Simulation summary

Within GGA-PBEsol, Ti4ZnInC2 (space group P-6m2) is found to have an electrical resistivity of a square nanowire 8 nm wide at 300 K of 25.9 μΩ·cm.

Within GGA-PBEsol, tetragonal YCdSn (space group I4/mmm) is found to have an electrical resistivity of a square nanowire 8 nm wide at 300 K of 34.6 μΩ·cm.

hexagonal LiN2 (space group P6_3/mmc) was studied in GGA-PBEsol, where its electrical resistivity of a square nanowire 8 nm wide at 300 K equals 28.4 μΩ·cm.

cubic Li2NiSi (space group F-43m) was studied in GGA-PBEsol, where its electrical resistivity of a square nanowire 8 nm wide at 300 K equals 16.3 μΩ·cm.

CsCl-type IrAl was studied in GGA-PBEsol, where its electrical resistivity of a square nanowire 8 nm wide at 300 K equals 38.0 μΩ·cm.

tetragonal LaAlGeH (space group P4/nmm) was studied in GGA-PBEsol, where its electrical resistivity of a square nanowire 8 nm wide at 300 K equals 43.0 μΩ·cm.

Within GGA-PBEsol, tetragonal ThRhAu (space group P4/nmm) is found to have an electrical resistivity of a square nanowire 8 nm wide at 300 K of 34.0 μΩ·cm.

Within GGA-PBEsol, tetragonal Th2Sb3Se (space group P4mm) is found to have an electrical resistivity of a square nanowire 8 nm wide at 300 K of 32.0 μΩ·cm.

tetragonal Th2AgSb3 (space group P-4m2) was studied in GGA-PBEsol, where its electrical resistivity of a square nanowire 8 nm wide at 300 K equals 76.5 μΩ·cm.

rhombohedral RhCuH2 (space group R-3m) was studied in GGA-PBEsol, where its electrical resistivity of a square nanowire 8 nm wide at 300 K equals 21.4 μΩ·cm.

Within GGA-PBEsol, tetragonal Li4ZnGaAl2 (space group P-4m2) is found to have an electrical resistivity of a square nanowire 8 nm wide at 300 K of 24.8 μΩ·cm.

Within GGA-PBEsol, orthorhombic Ba2PtIrN2 (space group Pmmm) is found to have an electrical resistivity of a square nanowire 8 nm wide at 300 K of 5.7 μΩ·cm.

Within GGA-PBEsol, trigonal Ta3W2Ir (space group P-3m1) is found to have an electrical resistivity of a square nanowire 8 nm wide at 300 K of 27.4 μΩ·cm.

Within GGA-PBEsol, tetragonal SrPdH (space group P4/mmm) is found to have an electrical resistivity of a square nanowire 8 nm wide at 300 K of 7.6 μΩ·cm.

Na2TaN2 (space group P-3m1) was studied in GGA-PBEsol, where its electrical resistivity of a square nanowire 8 nm wide at 300 K equals 36.6 μΩ·cm.

Within GGA-PBEsol, rhombohedral LuScAs2 (space group R-3m) is found to have an electrical resistivity of a square nanowire 8 nm wide at 300 K of 66.5 μΩ·cm.

hexagonal Nb2CN (space group P-6m2) was studied in GGA-PBEsol, where its electrical resistivity of a square nanowire 8 nm wide at 300 K equals 22.9 μΩ·cm.

Within GGA-PBEsol, monoclinic RhTe2 (space group C2/m) is found to have an electrical resistivity of a square nanowire 8 nm wide at 300 K of 60.4 μΩ·cm.

Hf2BTe MAX phase was studied in GGA-PBEsol, where its electrical resistivity of a square nanowire 8 nm wide at 300 K equals 42.2 μΩ·cm.

orthorhombic LiBaSrAu (space group Pmmn) was studied in GGA-PBEsol, where its electrical resistivity of a square nanowire 8 nm wide at 300 K equals 48.1 μΩ·cm.

Within GGA-PBEsol, tetragonal Sc2OsAg2 (space group I4/mmm) is found to have an electrical resistivity of a square nanowire 8 nm wide at 300 K of 16.8 μΩ·cm.

Within GGA-PBEsol, rhombohedral Ba2Pt (space group R-3m) is found to have an electrical resistivity of a square nanowire 8 nm wide at 300 K of 63.6 μΩ·cm.

orthorhombic LiPdSb (space group Cmcm) was studied in GGA-PBEsol, where its electrical resistivity of a square nanowire 8 nm wide at 300 K equals 55.4 μΩ·cm.

Within GGA-PBEsol, tetragonal MgPd5Se (space group P4/mmm) is found to have an electrical resistivity of a square nanowire 8 nm wide at 300 K of 39.2 μΩ·cm.